Computed values

We ran HSE06+D3(BJ) on Pb substituting for Tl in SrTl2O2 (space group R-3m) (1 in 14) and found that its theoretical widest gap near the Fermi level is 2.403 eV and its theoretical gap between filled and empty levels is 0.000 eV.
When Hf substituting for Zr in ZrVB4 (space group P6/mmm) (1 in 4) is calculated with DFT (r2SCAN) (remark: doubtful: two programs disagree under PBEsol), the extinction coefficient at 589 nm is 3.019.
When La$_{3}$Ga$_{4}$ (space group Immm, #71) is calculated with SG4, the density of states within about 0.4 eV of the Fermi level is 0.883 states/eV per atom.
We ran hybrid DFT (HSE06) on a 2D sheet of PtVSe4 (remark: doubtful) and found that its ionization energy is 5.6 eV.
We ran DFT (PBEsol) on Ru$_{2}$PtNiAl$_{4}$ (space group P4/mmm, #123) (remark: without LO-TO splitting) and found that its top optical phonon is 402 cm-1.
When a Hg substitutional on Ag ($\mathrm{Hg_{Ag}}$) in Fr$_{2}$AgF$_{6}$ (space group Fm$\bar{3}$m, #225) (1 in every 4 substituted) is calculated with DFT (PBEsol) (remark: doubtful: a missing or small moment may come from starting with too little spin, or none), the density of states within about 0.4 eV of the Fermi level is 0.606 states/eV per atom.
When a C substitutional on N ($\mathrm{C_{N}}$) (next to 3 Mo and 3 V) in TiVMo$_{2}$N$_{4}$ (space group P$\bar{6}$m2, #187) (1 in every 16 substituted) is calculated with hybrid DFT (HSE06) (remark: doubtful: it includes the strain energy of another functional's geometry), the substitution energy is 1.3 eV.
We ran r²SCAN+rVV10 on a freestanding sheet of TiSn$_{2}$S$_{6}$ (space group R$\bar{3}$, #148) (2L) (remark: doubtful: the cells may differ in a second way, such as a distortion that only some of them made, so their differences needn't come from the stated change) and found that its ionization energy is 7.1 eV.
We ran SevenNet-0 (machine-learned potential) on EuZnSbF (space group P4/nmm) (remark: without LO-TO splitting) and found that its top optical phonon is 220 cm-1.
We ran DFT (r2SCAN) on Cs$_{3}$Tl$_{2}$GaO$_{6}$ (space group C2/m, #12) and found that its shear modulus (Hill average) is 29.23 GPa, its Young's modulus (Hill average) is 79.11 GPa, its energy of mixing from CsTlO2 and CsGaO2 in the R-3m structure is 3.947 meV/atom, its Poisson's ratio (Hill average) is 0.353, its longitudinal speed of sound in a polycrystal is 4.045 km/s and its transverse speed of sound in a polycrystal is 1.927 km/s.
When In3GaSb3As (space group Pm) is calculated with hybrid DFT (HSE06) (remark: doubtful: the gap is so narrow that the bands may be inverted), the mean electron mass is 0.04 m_e.
When a neutral vacancy on the In sublattice ($\mathrm{V_{In}}$) (site 2 of 2) in Sc$_{3}$In$_{2}$Al$_{3}$N$_{8}$ (space group P3m1, #156) (calculated in a cell of 48 atoms) is calculated with DFT (r2SCAN), the mean outward shift of the defect site's first shell of neighbours is 0.174 Å and the largest shift of a host atom is 0.211 Å.
We ran DFT (r2SCAN) on a neutral Mg-on-In antisite ($\mathrm{Mg_{In}}$) in Mg$_{2}$VIn$_{3}$S$_{8}$ (space group R$\bar{3}$m, #166) (calculated in a cell of 28 atoms) and found that its density of states within about 0.4 eV of the Fermi level is 0.173 states/eV per atom, its spin polarisation near the Fermi level is 89.08 %, its net spin moment of the cell is 3 μB and its largest spin moment on one atom is 1.554 μB.
We ran hybrid DFT (HSE06) on a (1 0 0)-oriented surface of Hf$_{2}$Ni$_{2}$Sn (space group P4$_{2}$/mnm, #136) (10.5 Å thin film) and found that its density of states within about 0.4 eV of the Fermi level is 0.481 states/eV per atom.
We ran DFT (PBEsol) on an As substitutional on Te ($\mathrm{As_{Te}}$) (site 1 of 7) in HgZn$_{6}$Te$_{7}$ (space group P1, #1) (1 in every 14 substituted) and found that its substitution energy is 0.9 eV.
We ran DFT (LDA) on a Cd substitutional on In ($\mathrm{Cd_{In}}$) in HgInAsSe (space group R3m, #160) (1 in every 7 substituted) and found that its theoretical gap between filled and empty levels is 0.000 eV.